Computed values

hybrid DFT (HSE06) gives monoclinic La₆SnSe₃S₂ (C2/m) a theoretical band gap of 0.00 eV.
hybrid DFT (HSE06) predicts that LiMgPtO4 (Imma) has a theoretical band gap of 0.57 eV.
hybrid DFT (HSE06) gives Rb2LiGaCl6 (P-3m1) a theoretical band gap of 4.74 eV.
DFT (r2SCAN) gives monoclinic Ba₂Ca₃Ag₄ (P2₁/c) a theoretical band gap of 0.00 eV.
hybrid DFT (HSE06) predicts that WRu3 (Imm2) has a theoretical band gap of 0.00 eV.
hybrid DFT (HSE06) gives triclinic C₃₂H₂₂F₁₀N₂O₆ (P1̄) a theoretical band gap of 3.54 eV.
hybrid DFT (HSE06) predicts that triclinic NaFe₂(HPO₄)(PO₄) (P1̄) has a theoretical band gap of 3.74 eV.
DFT (r2SCAN) gives hexagonal Ta₆NiSn₂ (P6̄2m) a theoretical band gap of 0.00 eV.
hybrid DFT (HSE06) gives monoclinic Na₃Zn₂RhO₆ (C2/m) a theoretical band gap of 0.94 eV.
hybrid DFT (HSE06) gives cubic K₄AgPu₃O₁₂ (Im3̄m) a theoretical band gap of 2.17 eV.
hybrid DFT (HSE06) predicts that monoclinic barium thiocyanate (Ba(SCN)₂) (C2/c) has a theoretical band gap of 5.12 eV.
hybrid DFT (HSE06) predicts that orthorhombic C₃H₅NO₂SZn (P2₁2₁2₁) has a theoretical band gap of 5.63 eV.
DFT (r2SCAN) predicts that SrPdAl5 (P4/mmm) has a theoretical band gap of 0.00 eV.
hybrid DFT (HSE06) gives orthorhombic phosphorus nitride imide (PN₂H) (P2₁2₁2₁) a theoretical band gap of 6.27 eV.
hybrid DFT (HSE06) predicts that Rb2SrThO4 (P2/m) has a theoretical band gap of 4.50 eV.
hybrid DFT (HSE06) predicts that trigonal KTlPuBr₆ (P3̄1c) has a theoretical band gap of 1.49 eV.